Calculated properties

Compound  Symmetry  Theory  Result
GaMgZn2  P4/mmm, #123  r2SCAN meta-GGA  absorptive part of the interband relative permittivity at 0.5 eV 38; absorptive part of the interband relative permittivity at 0.75 eV 19; absorptive part of the interband relative permittivity at 1 eV 22; absorptive part of the interband relative permittivity at 1.25 eV 37; absorptive part of the interband relative permittivity at 1.5 eV 34; absorptive part of the interband relative permittivity at 2 eV 32
CsAgTeF6  P1  r2SCAN+SOC  electronic band gap at the r2SCAN+SOC level 3.68 eV
AsP  P-3m1, #164  r2SCAN+rVV10  real dielectric function ε_1(633 nm) 15; ε_2 at 633 nm 3.0
BrHHg2O2  Cmmm, #65  r2SCAN meta-GGA  hole mass parallel to the c-axis 1.2 m_0; hole effective mass along the b axis 1.6 m_0; hole mass along the a-axis 2.7 m_0
HfInMn4  F-43m, #216  r2SCAN meta-GGA  spectral reflectance R(λ) at 450 nm 51 %; spectral reflectance R(λ) at 550 nm 57 %; spectral reflectance R(λ) at 633 nm 58 %; spectral reflectance R(λ) at 650 nm 58 %
AcHfPaS6  P-31c, #163  r2SCAN+rVV10  convex hull distance ΔE_hull 59 meV per atom; E_coh per atom 5.95 eV/atom; ρ 5.63 g/cm3; formation enthalpy with spin-orbit coupling -1.971 eV/atom
GeO2N  Pm  r2SCAN+rVV10 shifted to the HSE06 gap  direct-transition absorption onset at α = 1 × 10⁴ cm⁻¹ 5.82 eV; calculated absorption onset energy minus bandgap 0.35 eV; direct-transition absorption onset at α = 10 × 10⁴ cm⁻¹ 6.17 eV; linear absorption coefficient (direct transitions, 589 nm) 0.00 per μm; maximum theoretical PV efficiency for a 0.5-micrometer-thick absorber (direct absorption only) 0.0 %
Nb2O9Sr3Zn  P-3m1, #164  r2SCAN shifted to the HSE06 gap  direct-transition absorption onset at α = 1 × 10⁴ cm⁻¹ 4.67 eV; calculated absorption onset energy minus bandgap 0.32 eV; direct-transition absorption onset at α = 10 × 10⁴ cm⁻¹ 4.92 eV; linear absorption coefficient (direct transitions, 589 nm) 0.00 per μm; maximum theoretical PV efficiency for a 0.5-micrometer-thick absorber (direct absorption only) 0.0 %